Computed values

Formula, System, Method, Result
second intermediate along the pathway by which H3PO4 breaks the In–P bond of InCl2(H2O)-PH2 (a cluster representing InP) in water, "3 further explicit waters, etchant at 1 mol/L, a path on which the metal first binds the new group; at this point: with the bond whole and a new group other than water on the metal", B3LYP-D4/C-PCM, In–P distance to the leaving group 2.677 Å
third TS in the In-P bond-breaking reaction between HF2⁻(aq) and the InP model cluster In(OH)2(H2O)-PH2, "3 further explicit waters, etchant at 1 mol/L, a path on which the metal first binds the new group; at this point: In-P breaks", B3LYP-D4/C-PCM, In–P distance to the leaving group 3.668 Å; magnitude of the imaginary wavenumber 39 cm⁻¹
the intermediate in the aqueous cleavage of the In-P bond of In(OH)2(H2O)-PH2 (a cluster model of InP) by water (helped by NH3), "3 further explicit waters, etchant at 1 mol/L, hydrolysis; at this point: with the bond whole and no new group other than water on the metal", B3LYP-D4/C-PCM, In–P distance to the leaving group 2.889 Å